At the HSE06 on r2SCAN geometries level, the Ia-3 phase of In2O3 with rhenium incorporated at 3.12% of its indium sites (9.5×10²⁰ dopants per cm³) (periodic neutral impurity centers of point group -3, first coordination shell of 6 O, pristine r2SCAN lattice vectors, non-SOC calculation) (remark: not checked against measurements; unreliable, as the coarse k-mesh may polarize the carriers falsely) shows a spin splitting of the valence band edge (minority minus majority) of 0.023 eV and a spin splitting of the conduction band edge (minority minus majority) of 0.050 eV.
At the HSE06 on r2SCAN geometries level, F-43m GaSb with [C_Ga] = 1.1×10²¹ cm⁻³ (6.25% of Ga sites) (periodically arranged neutral impurities, cell dimensions from r2SCAN+rVV10 for the undoped crystal, no spin-orbit interaction) (remark: not checked against measurements; unreliable, as the coarse k-mesh may polarize the carriers falsely; its carriers are neither clearly free nor bound) shows a spin splitting of the valence band edge (minority minus majority) of 0.016 eV.